Calculated properties

formula & case & functional & remark & ¹⁷O C_Q [MHz] & electric field gradient asymmetry parameter \\
\hline
amorphous InGaZnO$_{4}$ with a low mass density of 4.75 g cm⁻³ & O atom (bonded to 1 In and 2 Ga at 1.81 to 2.05 Å), pristine, quenched model 1 & r²SCAN & such values missed their lab check; a learned potential made the glass & 4.39 & 0.60 \\